First-principles data

| Crystal | Space group | Case | Method | Remark | Result |
|---|---|---|---|---|---|
| monoclinic ZrO$_{2}$ | #14 | vanadium-on-zirconium substitution, charge-state-specific ground-state geometry | DFT (r2SCAN) | the supercell may bias an open shell's anisotropy; not checked against measurements | dE_f/dε_∥ ((001) biaxial strain, tension positive, charge state -1, E$_{F}$ = E$_{VBM}$) 35 meV/%; formation energy change per unit tensile strain under [100] uniaxial stress, q = -1, E$_{F}$ at the valence band maximum -27 meV/% |
| monoclinic HfO$_{2}$ | - | (Nb$_{Hf}$ + V$_{O}$) complex, charge-state-specific ground-state geometry | DD-r2SCAN | the supercell may bias an open shell's anisotropy; not checked against measurements | dE_f/dε_∥ ((001) biaxial strain, tension positive, charge state -1, E$_{F}$ = E$_{VBM}$) -36 meV/%; formation energy change per unit tensile strain under [100] uniaxial stress, q = -1, E$_{F}$ at the valence band maximum -51 meV/% |
| α-quartz GeO2 | P3121 | Al on Ge's site next to a vacancy of O, in its lowest form at each charge | hybrid DFT (HSE06) | the supercell may bias an open shell's anisotropy; not checked against measurements | formation energy sensitivity to equibiaxial tensile strain in the (001) plane for the defect with charge 0, ∂E$_{form}$/∂ε -21 meV/%; dE_f/dε for uniaxial stress ∥ [100] (ε > 0 in tension, q = 0, min. over orientations) -38 meV/%; dE_f/dε for uniaxial stress ∥ [100] (ε > 0 in tension, q = 0, max. over orientations) 24 meV/% |
| HfSiO4 | I41/amd | Si on Hf's site next to a vacancy of Hf, in its lowest form at each charge | DFT (r2SCAN) | the supercell may bias an open shell's anisotropy; not checked against measurements | formation energy sensitivity to equibiaxial tensile strain in the (001) plane for the defect with charge 0, ∂E$_{form}$/∂ε 45 meV/%; dE_f/dε for uniaxial stress ∥ [100] (ε > 0 in tension, q = 0, min. over orientations) -22 meV/%; dE_f/dε for uniaxial stress ∥ [100] (ε > 0 in tension, q = 0, max. over orientations) 64 meV/% |
| rhombohedral LaAlO3 | R-3c | Ca on La's site next to N on O's site, in its lowest form at each charge | DFT (r2SCAN) | rough, as the host's stress is far from linear; the supercell may bias an open shell's anisotropy; depends on the cell's size; not checked against measurements | dE_f/dε_∥ ((001) biaxial strain, tension positive, charge state +3, E$_{F}$ = E$_{VBM}$) -84 meV/%; strain derivative of the defect formation energy for uniaxial stress along [100] (tensile strain positive), charge state +3, E$_{F}$ at the VBM, minimum over defect orientations -59 meV/%; max ∂E$_{form}$/∂ε for [100] uniaxial stress, tension positive, maximum taken over orientations, charge state q = +3, ε$_{F}$ = VBM 23 meV/% |
| MgO | - | (N$_{O}$ + Ti$_{Mg}$) complex, charge-state-specific ground-state geometry | DD-r2SCAN | the supercell may bias an open shell's anisotropy; not checked against measurements | lowest (most negative or least positive) strain derivative of the formation energy among defect orientations, (001) biaxial tension, charge state -1, Fermi level at the valence band maximum -149 meV/%; upper bound over defect orientations of the formation energy change per unit tensile biaxial strain in the (001) plane, charge -1, Fermi level at VBM -114 meV/%; strain derivative of the defect formation energy for uniaxial stress along [110] (tensile strain positive), charge state -1, E$_{F}$ at the VBM, minimum over defect orientations -70 meV/%; max ∂E$_{form}$/∂ε for [110] uniaxial stress, tension positive, maximum taken over orientations, charge state q = -1, ε$_{F}$ = VBM -54 meV/% |
| cuprite Cu$_{2}$O | - | (Zn$_{Cu}$ + H$_{i}$) complex, charge-state-specific ground-state geometry | DFT (r2SCAN) | the supercell may bias an open shell's anisotropy; not checked against measurements | lowest (most negative or least positive) strain derivative of the formation energy among defect orientations, (001) biaxial tension, charge state +1, Fermi level at the valence band maximum -25 meV/%; upper bound over defect orientations of the formation energy change per unit tensile biaxial strain in the (001) plane, charge +1, Fermi level at VBM 22 meV/%; strain derivative of the defect formation energy for uniaxial stress along [110] (tensile strain positive), charge state +1, E$_{F}$ at the VBM, minimum over defect orientations -8 meV/%; max ∂E$_{form}$/∂ε for [110] uniaxial stress, tension positive, maximum taken over orientations, charge state q = +1, ε$_{F}$ = VBM 11 meV/% |
| rutile SnO$_{2}$ | - | (Sb$_{Sn}$ + Zn$_{Sn}$) complex, charge-state-specific ground-state geometry | DD-r2SCAN | the supercell may bias an open shell's anisotropy; not checked against measurements | formation energy sensitivity to equibiaxial tensile strain in the (001) plane for the defect with charge 0, ∂E$_{form}$/∂ε -2 meV/%; strain coefficient of the formation energy for uniaxial stress along [100], tension positive, charge state q = 0 0 meV/% |